First-principles data

| compound | space group | system | experimental value | theory | remark | result |
|---|---|---|---|---|---|---|
| YOH | F-43m, No. 216 | on the lattice of LaOH | - | PBEsol | - | hole effective mass (harmonic mean over directions) 1.706 m_e |
| Cs4CdZnGe2 | C2/m | -3% biaxial strain in the (001) plane | - | r2SCAN | - | hole effective mass (harmonic mean over directions) 0.545 m_e; E_strained − E_unstrained 6.423 meV per atom; mean biaxial stress (tension positive) -0.866 GPa |
| C7H4BrNS | P21 | - | - | LDA | doubtful | hole effective mass (harmonic mean over directions) 4.422 m_e |
| N | P63/mmc, No. 194 | +2% biaxial strain in the (0001) plane | - | TASK | doubtful | hole effective mass (harmonic mean over directions) 3.470 m_e |
| CdZrO3 | R-3, No. 148 | - | - | r2SCAN | doubtful | hole effective mass (harmonic mean over directions) 1.752 m_e |
| MoSbF6 | R-3 | - | - | MGGAC | - | hole effective mass (harmonic mean over directions) 2.894 m_e; largest on-site spin moment 2.616 μ_B |
| CuGaSe2 | Ibam, No. 72 | - | CuGaSe2 (I-42d): hole mass = 1.2 m_e | LDA | - | hole effective mass (harmonic mean over directions) 0.341 m_e |
| Ca2ZrSnS6 | P21/c, No. 14 | -0.8% biaxial strain in the (001) plane | - | PBEsol | - | hole effective mass (harmonic mean over directions) 0.577 m_e; E_strained − E_unstrained 1.273 meV per atom; mean biaxial stress (tension positive) -1.114 GPa |
| In3AuO6 | P-1, No. 2 | at 2 GPa | - | r2SCAN | - | hole effective mass (harmonic mean over directions) 1.198 m_e; median energy of optical transitions 6.490 eV |
| PbCdSe2 | P3m1, No. 156 | - | - | PBEsol | - | hole effective mass (harmonic mean over directions) 0.899 m_e |
| C8H9NSe | P-1, No. 2 | +1.5% biaxial strain in the (001) plane, other dimensions held | - | HSEsol | doubtful | hole effective mass (harmonic mean over directions) 1.602 m_e |
| UCdO4 | R-3m | +4.5% biaxial strain in the (0001) plane | - | r²SCAN+SOC | - | hole effective mass (harmonic mean over directions) 2.209 m_e; E_strained − E_unstrained 28.67 meV per atom; mean biaxial stress (tension positive) 7.483 GPa |
| CaAgTeF | P4/nmm, No. 129 | -0.5% uniaxial strain along [001] | - | r2SCAN | doubtful | hole effective mass (harmonic mean over directions) 0.507 m_e |
| Cu2CdHfSe2Te2 | Fmm2, No. 42 | - | - | PBEsol | doubtful | hole effective mass (harmonic mean over directions) 0.527 m_e |
| Cs2RbTl3I6 | C2/m, No. 12 | - | - | HSE06 | doubtful | hole effective mass (harmonic mean over directions) 2.721 m_e |
| K2SnF6 | Fm-3m, No. 225 | on the lattice of Tl2SnF6 | - | r2SCAN | doubtful | hole effective mass (harmonic mean over directions) 4.973 m_e |
| rhombohedral S | - | at 1 GPa | - | r²SCAN+D3(BJ) | - | hole effective mass (harmonic mean over directions) 2.124 m_e |
| Sr10N4SeS3 | P1, No. 1 | - | - | rev-vdW-DF2 | - | hole effective mass (harmonic mean over directions) 1.974 m_e |
| C3H12GaN | R3m, No. 160 | at 6 GPa | - | LDA | doubtful | hole effective mass (harmonic mean over directions) 0.887 m_e |
| NaSrLaBr6 | P3, No. 143 | - | - | PBEsol | doubtful | hole effective mass (harmonic mean over directions) 0.908 m_e |
| C18H12IN3O3 | P-1, No. 2 | - | - | LDA | - | hole effective mass (harmonic mean over directions) 4.388 m_e |
| PbTi2SnO6 | Amm2, No. 38 | - | - | HSE06 | doubtful | hole effective mass (harmonic mean over directions) 0.628 m_e |
| MgSn2Cl6 | C2/m, No. 12 | - | - | r²SCAN+rVV10 | - | hole effective mass (harmonic mean over directions) 1.845 m_e; Voigt–Reuss–Hill shear modulus 7.66 GPa; isotropic Young's modulus in the Voigt–Reuss–Hill (VRH) scheme 20.27 GPa; ν_VRH 0.323 |
| BeMn3Te4 | P-4m2, No. 115 | +2.25% uniaxial strain along [110] | - | PBEsol | - | hole effective mass (harmonic mean over directions) 0.786 m_e; largest on-site spin moment 4.093 μ_B; E_strained − E_unstrained 1.082 meV per atom; uniaxial stress (tension positive) 0.593 GPa |